| Formula | Theory | Remark | Log10 of an upper bound on the high-pressure rate constant in s⁻¹ (200 °C) | Log10 of an upper bound on the high-pressure rate constant in s⁻¹ (300 °C) | Log10 of an upper bound on the high-pressure rate constant in s⁻¹ (400 °C) |
|---|---|---|---|---|---|
| gas-phase reaction BMe2(SiH3) → BMe2 + SiH3 | a collision-limit estimate on PBE0-D3(BJ) | not checked against measurements | -18.8 | -12.3 | -7.8 |